Simulation summary

Q: What does HSE give for ordered SnSe₀.₅S₀.₅Te (space group Pm) (remark: doubtful: it includes the strain energy of another functional's geometry)?
A: The enthalpy of mixing ΔH_mix from the P21/m end members SnSTe and SnSeTe is 1.505 meV per atom.

Task: estimate the HSE result for ordered SnSe₀.₂₅S₀.₇₅Te (space group Cm) (remark: doubtful: it includes the strain energy of another functional's geometry).
Answer: enthalpy of mixing ΔH_mix from the P21/m end members SnSTe and SnSeTe 0.295 meV per atom